DFT results

## hydroxylated α-cristobalite SiO2(101) (single silanols, 4.9 OH/nm²), band of the bend of OH bonded to Si (mixed with the motion of the slab's own bonds; Si-O stretch of OH bonded to Si; 2 modes per cell) at the reacting site before the step O-H* + Hf(MeCp)2Me(OMe) → O-Hf(MeCp)2(OMe)* + CH4, 1.6 nm² cell
r²SCAN+rVV10 results
remark: not checked against measurements
infrared intensity I⊥ (per cell, field perpendicular to the surface plane): 2.3 km/mol

## otherwise H-covered Si(110), band of the Si-H stretch of SiH bonded to three Si (2 modes per cell) at the reacting site after the step SiH2Cl2(g) → SiH2Cl* + Cl* (at two bonded surface atoms (bare Ge and bare Ge)), 1.3 nm² cell
r²SCAN+rVV10 results
remark: not checked against measurements; this method's intensities are noisy on Si and Ge, and weak ones by twofold or more; the product may have lower forms
infrared intensity I⊥ (per cell, field perpendicular to the surface plane): 10 km/mol

## H/Ge(100)-(2×1) at 1 ML coverage (one H on each dimerized Ge), band of the rock of CH2 bonded to C and N (mixed with the rock of CH3 bonded to C; the lower in wavenumber of 2 such; 2 modes per cell) at the reacting site after the step Ge-H* + Hf(NEtMe)4 → Ge-Hf(NEtMe)3* + HNEtMe, 1.3 nm² cell
r²SCAN+rVV10 results
remark: not checked against measurements; this method's intensities are noisy on Si and Ge, and weak ones by twofold or more; the product may have lower forms
infrared intensity I⊥ (per cell, field perpendicular to the surface plane): 1.2 km/mol

## (0001) surface of β-Si3N4 bearing 6.0 NH2 and 6.0 NH per square nanometer, band of the symmetric Hf-O stretch of O bonded to C and Hf (one mode per cell) at the reacting site after the step N-H* + Hf(OMe)4 → N-Hf(OMe)3* + MeOH, 1.5 nm² cell
r²SCAN+rVV10 results
remark: not checked against measurements; the product may have lower forms; less sure, as it couples to atoms that were held
infrared intensity I⊥ (per cell, field perpendicular to the surface plane): 16 km/mol

## hydroxylated hexagonal La2O3(0001) with 10.0 × 10¹⁴ OH per cm², band of the bend of OH bonded to three La (the highest in wavenumber of 6 such; one mode per cell), 1.2 nm² cell
PBEsol results
remark: not checked against measurements; one of several forms of this termination
infrared intensity I⊥ (per cell, field perpendicular to the surface plane): 0.1 km/mol

## hydroxylated monoclinic HfO2(-111), with 2.3 terminal OH and 2.3 bridging OH per nm², band of the Hf-O stretch of OH bonded to Hf (mixed with the torsion of OH bonded to Hf; 3 modes per cell), 1.3 nm² cell
PBEsol results
remark: not checked against measurements; rough, from few k-points
infrared band strength per cell, summed over the two in-plane axes: 94 km/mol